hydroxylated α-cristobalite SiO2(101) (single silanols, 4.9 OH/nm²), O atom (in C2H6O2Si; bonded to C and Si; accepting an H bond from O; one of 2 alike) of the adsorbed product of the step O-Si(nPr)(OMe)2* + H → O-Si(OMe)2* + C3H8 (earlier: Si(nPr)(OMe)3 binds at O-H and loses OMe as MeOH), at a coverage of 0.61/nm² by HSE06 ΔSCF on r²SCAN+rVV10 geometries (remark: its lab check passed, but had no case like this; the product may have lower forms) => O 1s binding energy (referenced to the vacuum level of the adsorbate-free surface, calibrated to one measured line) 538.45 eV, ΔBE(O 1s) vs. the substrate peak 0.50 eV
hydroxylated α-Al2O3(0001) termination with 15.3 μ-OH/nm², surface O atom (bonded to H and 2 Al, and to Al of the adsorbate; donating 2 H bonds to O; level with the adsorbate-free surface's top heavy atom) beside intact adsorbed AlCl, at a coverage of 0.73/nm² by r²SCAN ΔSCF on r²SCAN+rVV10 geometries (remark: its lab check passed, but had no case like this; partly dissociated, with a bond stretched by over 18%) => O 1s binding energy (referenced to the vacuum level of the adsorbate-free surface, calibrated to one measured line) 536.02 eV, ΔBE(O 1s) vs. the substrate peak 1.78 eV, initial-state term of ΔEB(O 1s) relative to the substrate line 1.36 eV, relaxation contribution to the O 1s chemical shift with respect to the substrate peak 0.42 eV
HfO2 (amorphous, 6.7 surface OH per nm²), surface O atom (bonded to H and Hf, and to Al of the adsorbate; donating an H bond to O; 1.1 Å below the adsorbate-free surface's top heavy atom) beside intact adsorbed AlMe2Cl, at a coverage of 0.84/nm² by r²SCAN ΔSCF on r²SCAN+rVV10 geometries (remark: its lab check passed, but had no case like this; one small patch, and a learned potential made the glass) => O 1s binding energy (referenced to the vacuum level of the adsorbate-free surface, calibrated to one measured line) 536.17 eV, ΔBE(O 1s) vs. the substrate peak 1.82 eV, initial-state term of ΔEB(O 1s) relative to the substrate line 0.72 eV, relaxation contribution to the O 1s chemical shift with respect to the substrate peak 1.10 eV